Calculated properties

| Crystal | System | Theory | Remark | Result |
|---|---|---|---|---|
| an isolated pair of neutral P and Ca atoms | lowest electronic state found, relative to the separate atoms | scalar-relativistic PBE0 | not checked against measurements | interaction energy at a separation of 1 Å 80.74 eV; interaction energy at a separation of 1.1 Å 51.40 eV; interaction energy at a separation of 1.2 Å 33.11 eV; interaction energy at a separation of 1.3 Å 21.74 eV; interaction energy at a separation of 1.4 Å 14.58 eV; interaction energy at a separation of 1.5 Å 9.882 eV |
| single gas-phase pair of neutral Cr and Fe atoms | lowest potential curve found, separated-atom asymptote set to zero | scalar-relativistic LDA | not checked against measurements | interaction energy at a separation of 0.5 Å 1066.4 eV; interaction energy at a separation of 0.6 Å 531.3 eV; interaction energy at a separation of 0.7 Å 280.7 eV; interaction energy at a separation of 0.8 Å 156.2 eV; interaction energy at a separation of 0.9 Å 88.16 eV; interaction energy at a separation of 1 Å 48.42 eV |
| single gas-phase pair of neutral S and Bi atoms | lowest potential curve found, separated-atom asymptote set to zero | scalar-relativistic MP2 | not checked against measurements; lacks spin-orbit coupling, which matters here | interaction energy at a separation of 1.6 Å 11.54 eV; interaction energy at a separation of 1.8 Å 2.193 eV; interaction energy at a separation of 2 Å -1.715 eV |
| single gas-phase pair of neutral C and Si atoms | lowest potential curve found, separated-atom asymptote set to zero | scalar-relativistic ωB97M-V | not checked against measurements | interaction energy at a separation of 0.07 Å 10891.7 eV; interaction energy at a separation of 0.1 Å 6467.3 eV; interaction energy at a separation of 0.125 Å 4544.7 eV; interaction energy at a separation of 0.15 Å 3359.2 eV; interaction energy at a separation of 0.2 Å 2039.9 eV; interaction energy at a separation of 0.25 Å 1344.9 eV |
| single gas-phase pair of neutral Ne and Hf atoms | lowest potential curve found, separated-atom asymptote set to zero | scalar-relativistic CCSD(T) | not checked against measurements; lacks spin-orbit coupling, which matters here; less sure, as one determinant describes the pair poorly | interaction energy at a separation of 0.8 Å 190.6 eV; interaction energy at a separation of 0.9 Å 118.0 eV |
| single gas-phase pair of neutral C and Ni atoms | lowest potential curve found, separated-atom asymptote set to zero | scalar-relativistic r2SCAN | not checked against measurements | interaction energy at a separation of 0.8 Å 50.40 eV; interaction energy at a separation of 0.9 Å 27.26 eV; interaction energy at a separation of 1 Å 14.08 eV; interaction energy at a separation of 1.1 Å 6.182 eV; interaction energy at a separation of 1.2 Å 1.370 eV; interaction energy at a separation of 1.3 Å -1.528 eV |
| single gas-phase pair of neutral Cu and Pb atoms | lowest potential curve found, separated-atom asymptote set to zero | scalar-relativistic Hartree-Fock | not checked against measurements; lacks spin-orbit coupling, which matters here | interaction energy at a separation of 1.6 Å 13.63 eV; interaction energy at a separation of 1.8 Å 5.517 eV; interaction energy at a separation of 2 Å 2.045 eV; interaction energy at a separation of 2.2 Å 0.572 eV |
| single gas-phase pair of neutral Br and Ba atoms | lowest potential curve found, separated-atom asymptote set to zero | scalar-relativistic PBE0 | not checked against measurements | interaction energy at a separation of 0.3 Å 11267.5 eV; interaction energy at a separation of 0.35 Å 7674.3 eV; interaction energy at a separation of 0.4 Å 5269.3 eV; interaction energy at a separation of 0.45 Å 3733.8 eV; interaction energy at a separation of 0.5 Å 2743.7 eV; interaction energy at a separation of 0.6 Å 1589.5 eV |
| single gas-phase pair of neutral Sc and Tl atoms | lowest potential curve found, separated-atom asymptote set to zero | scalar-relativistic CCSD(T) | not checked against measurements; lacks spin-orbit coupling, which matters here; less sure, as one determinant describes the pair poorly | interaction energy at a separation of 2 Å 4.012 eV |
| single gas-phase pair of neutral Mn and Sr atoms | lowest potential curve found, separated-atom asymptote set to zero | scalar-relativistic r2SCAN | not checked against measurements | interaction energy at a separation of 0.25 Å 9804.5 eV; interaction energy at a separation of 0.3 Å 6500.9 eV; interaction energy at a separation of 0.35 Å 4347.9 eV; interaction energy at a separation of 0.4 Å 2987.7 eV; interaction energy at a separation of 0.45 Å 2137.1 eV; interaction energy at a separation of 0.5 Å 1571.6 eV |
| single gas-phase pair of neutral C and Xe atoms | lowest potential curve found, separated-atom asymptote set to zero | scalar-relativistic LDA | not checked against measurements | interaction energy at a separation of 0.15 Å 10556.0 eV; interaction energy at a separation of 0.2 Å 6113.5 eV; interaction energy at a separation of 0.25 Å 3789.5 eV; interaction energy at a separation of 0.3 Å 2496.2 eV; interaction energy at a separation of 0.35 Å 1739.5 eV; interaction energy at a separation of 0.4 Å 1263.1 eV |
| single gas-phase pair of neutral As and Ag atoms | lowest potential curve found, separated-atom asymptote set to zero | scalar-relativistic Hartree-Fock | not checked against measurements; the basis may hold a barely bound electron too tightly | interaction energy at a separation of 0.35 Å 6392.3 eV |
| an isolated pair of neutral Cl and Sc atoms | lowest electronic state found, relative to the separate atoms | scalar-relativistic r2SCAN | not checked against measurements | interaction energy at a separation of 1.6 Å 2.820 eV; interaction energy at a separation of 1.8 Å -2.091 eV; interaction energy at a separation of 2 Å -4.219 eV |
| single gas-phase pair of neutral Si and Ti atoms | lowest potential curve found, separated-atom asymptote set to zero | scalar-relativistic LDA | not checked against measurements | interaction energy at a separation of 0.15 Å 10686.1 eV; interaction energy at a separation of 0.2 Å 6109.7 eV; interaction energy at a separation of 0.25 Å 3867.1 eV; interaction energy at a separation of 0.3 Å 2650.5 eV; interaction energy at a separation of 0.35 Å 1817.9 eV; interaction energy at a separation of 0.4 Å 1271.6 eV |
| an isolated pair of neutral Mn and I atoms | lowest electronic state found, relative to the separate atoms | scalar-relativistic Hartree-Fock | not checked against measurements | interaction energy at a separation of 2.2 Å -0.754 eV |
| single gas-phase pair of neutral Al and Ir atoms | lowest potential curve found, separated-atom asymptote set to zero | scalar-relativistic Hartree-Fock | not checked against measurements | interaction energy at a separation of 0.25 Å 9393.8 eV; interaction energy at a separation of 0.3 Å 5998.8 eV; interaction energy at a separation of 0.35 Å 4028.7 eV; interaction energy at a separation of 0.4 Å 2811.4 eV; interaction energy at a separation of 0.45 Å 2003.7 eV; interaction energy at a separation of 0.5 Å 1449.5 eV |
| an isolated pair of neutral Nb and Tc atoms | lowest electronic state found, relative to the separate atoms | scalar-relativistic ωB97M-V | not checked against measurements | interaction energy at a separation of 1.3 Å 31.91 eV; interaction energy at a separation of 1.4 Å 15.74 eV; interaction energy at a separation of 1.5 Å 6.133 eV; interaction energy at a separation of 1.6 Å 0.703 eV; interaction energy at a separation of 1.8 Å -3.308 eV; interaction energy at a separation of 2 Å -3.672 eV |
| single gas-phase pair of neutral Mg and Cu atoms | lowest potential curve found, separated-atom asymptote set to zero | scalar-relativistic LDA | not checked against measurements | interaction energy at a separation of 1.6 Å 2.842 eV; interaction energy at a separation of 1.8 Å 0.318 eV; interaction energy at a separation of 2 Å -0.856 eV; interaction energy at a separation of 2.2 Å -1.320 eV |
| single gas-phase pair of neutral Zn and Hg atoms | lowest potential curve found, separated-atom asymptote set to zero | scalar-relativistic PBE0 | not checked against measurements | interaction energy at a separation of 1.4 Å 34.94 eV; interaction energy at a separation of 1.5 Å 22.87 eV; interaction energy at a separation of 1.6 Å 15.04 eV; interaction energy at a separation of 1.8 Å 6.558 eV; interaction energy at a separation of 2 Å 2.874 eV; interaction energy at a separation of 2.2 Å 1.250 eV |
| single gas-phase pair of neutral Se and Pd atoms | lowest potential curve found, separated-atom asymptote set to zero | scalar-relativistic CCSD(T) | not checked against measurements | interaction energy at a separation of 0.45 Å 3240.0 eV; interaction energy at a separation of 0.5 Å 2300.9 eV; interaction energy at a separation of 0.6 Å 1247.0 eV; interaction energy at a separation of 0.7 Å 735.8 eV; interaction energy at a separation of 0.8 Å 453.7 eV; interaction energy at a separation of 0.9 Å 283.5 eV |
| single gas-phase pair of neutral Ti and Cr atoms | lowest potential curve found, separated-atom asymptote set to zero | scalar-relativistic PBE0 | not checked against measurements | interaction energy at a separation of 1.8 Å -0.055 eV |
| single gas-phase pair of neutral F and Al atoms | lowest potential curve found, separated-atom asymptote set to zero | scalar-relativistic PBE0 | not checked against measurements | interaction energy at a separation of 0.1 Å 8851.6 eV; interaction energy at a separation of 0.125 Å 6214.9 eV; interaction energy at a separation of 0.15 Å 4595.9 eV; interaction energy at a separation of 0.2 Å 2774.5 eV; interaction energy at a separation of 0.25 Å 1788.8 eV; interaction energy at a separation of 0.3 Å 1190.4 eV |
| single gas-phase pair of neutral Br and Xe atoms | lowest potential curve found, separated-atom asymptote set to zero | scalar-relativistic ωB97M-V | not checked against measurements | interaction energy at a separation of 0.3 Å 11009.2 eV; interaction energy at a separation of 0.35 Å 7517.3 eV; interaction energy at a separation of 0.4 Å 5208.1 eV; interaction energy at a separation of 0.45 Å 3686.9 eV; interaction energy at a separation of 0.5 Å 2704.8 eV; interaction energy at a separation of 0.6 Å 1566.3 eV |
| an isolated pair of neutral Tc and Os atoms | lowest electronic state found, relative to the separate atoms | scalar-relativistic LDA | not checked against measurements; lacks spin-orbit coupling, which matters here | interaction energy at a separation of 1.1 Å 132.6 eV; interaction energy at a separation of 1.2 Å 76.63 eV; interaction energy at a separation of 1.3 Å 42.27 eV; interaction energy at a separation of 1.4 Å 21.27 eV; interaction energy at a separation of 1.5 Å 8.588 eV; interaction energy at a separation of 1.6 Å 1.112 eV |
| single gas-phase pair of neutral Ca and Cr atoms | lowest potential curve found, separated-atom asymptote set to zero | scalar-relativistic r2SCAN | not checked against measurements | interaction energy at a separation of 0.5 Å 937.4 eV; interaction energy at a separation of 0.6 Å 536.5 eV; interaction energy at a separation of 0.7 Å 295.3 eV; interaction energy at a separation of 0.8 Å 171.6 eV; interaction energy at a separation of 0.9 Å 109.3 eV; interaction energy at a separation of 1 Å 70.22 eV |
| single gas-phase pair of neutral Mg and Y atoms | lowest potential curve found, separated-atom asymptote set to zero | scalar-relativistic r2SCAN | not checked against measurements | interaction energy at a separation of 3 Å -0.254 eV |
| single gas-phase pair of neutral Ne and Sr atoms | lowest potential curve found, separated-atom asymptote set to zero | scalar-relativistic ωB97M-V | not checked against measurements | interaction energy at a separation of 1.1 Å 47.17 eV; interaction energy at a separation of 1.2 Å 32.66 eV; interaction energy at a separation of 1.3 Å 22.59 eV; interaction energy at a separation of 1.4 Å 15.49 eV; interaction energy at a separation of 1.5 Å 10.53 eV; interaction energy at a separation of 1.6 Å 7.117 eV |
| single gas-phase pair of neutral H and Y atoms | lowest potential curve found, separated-atom asymptote set to zero | scalar-relativistic ωB97M-V | not checked against measurements | interaction energy at a separation of 1.2 Å 2.364 eV; interaction energy at a separation of 1.3 Å 0.476 eV; interaction energy at a separation of 1.4 Å -0.840 eV; interaction energy at a separation of 1.5 Å -1.740 eV |
| single gas-phase pair of neutral Be and Os atoms | lowest potential curve found, separated-atom asymptote set to zero | scalar-relativistic CCSD(T) | not checked against measurements; lacks spin-orbit coupling, which matters here | interaction energy at a separation of 1.3 Å 8.143 eV; interaction energy at a separation of 1.4 Å 4.195 eV; interaction energy at a separation of 1.5 Å 1.691 eV; interaction energy at a separation of 1.6 Å 0.154 eV |
| single gas-phase pair of neutral K and Pb atoms | lowest potential curve found, separated-atom asymptote set to zero | scalar-relativistic ωB97M-V | not checked against measurements; lacks spin-orbit coupling, which matters here | interaction energy at a separation of 2.8 Å -0.855 eV |
| single gas-phase pair of neutral Si and Fe atoms | lowest potential curve found, separated-atom asymptote set to zero | scalar-relativistic r2SCAN | not checked against measurements | interaction energy at a separation of 1.8 Å -1.563 eV; interaction energy at a separation of 2 Å -2.562 eV |
| single gas-phase pair of neutral Kr and Xe atoms | lowest potential curve found, separated-atom asymptote set to zero | scalar-relativistic LDA | the same calculation in r2SCAN missed its lab check on noble gases' repulsion below 80 eV | interaction energy at a separation of 1.3 Å 88.87 eV; interaction energy at a separation of 1.4 Å 63.72 eV; interaction energy at a separation of 1.5 Å 46.41 eV; interaction energy at a separation of 1.6 Å 34.46 eV; interaction energy at a separation of 1.8 Å 19.55 eV; interaction energy at a separation of 2 Å 10.99 eV |